Computed values

Co on an Al site at the Al-terminated θ-CuAl$_2$(001)/Ta-terminated WC-type TaN(0001) coincidence interface, substitutional at the Al site under greatest compression, 1.08 nm² per solute, 3:15 supercell matching, rotation 15°, in-plane strain in TaN of 0.1% and -3.7%
functional: r2SCAN meta-GGA
remark: not checked against measurements; an idealized interface, with no sites tried inside the TaN; it has split into two defects; the solute relaxes over 1 Å off that site
energy change on moving the solute from a substitutional site in bulk CuAl$_2$ to the segregation site: -0.85 eV

CuAl$_2$ (θ phase) (211) twin boundary with Ni on Al sites, replacing the least crowded aluminum atom, one solute atom for every 0.74 nm²
functional: r2SCAN meta-GGA
remark: not checked against measurements
energy change on moving the solute from a substitutional site in bulk CuAl$_2$ to the segregation site: -0.30 eV